According to PBEsol, a 3-atom gold nucleus on the clean TiN(100) surface (lowest-energy isomer identified, without surface reaction) (remark: the same calculation in r2SCAN+rVV10 missed its lab check) has an energy gain per atom on clustering of isolated adatoms (positive if clustering is favorable) of 0.19 eV, a binding energy of one atom to the rest of the adsorbed cluster, relative to an isolated adatom (positive if bound) of 0.43 eV, an energy per atom above the bulk-metal reference of 0.96 eV and an energy released per atom on forming the adsorbed cluster from free gas-phase atoms (positive if exothermic) of 2.77 eV.